DFT results

Within r²SCAN, AgAsF6 (R-3m) is found to have a cell volume per atom of 13.4 Å3/atom. Within PBEsol+DMFT at 600 K with a fixed double counting, paramagnetic, Ti3PbH3 (Pm-3n) is found to have an energy gap from paramagnetic DMFT of 0.0 eV, an effective mass enhancement from dynamical mean-field theory of 1.3, a DMFT Sommerfeld coefficient C_el/T per formula unit of 14.2 mJ/(mol K²), a highest DMFT-calculated instantaneous local moment along the quantization axis of 1.64 Bohr magnetons and a largest dynamically screened local magnetic moment along a single axis in the paramagnetic phase (DMFT) of 0.2 Bohr magnetons.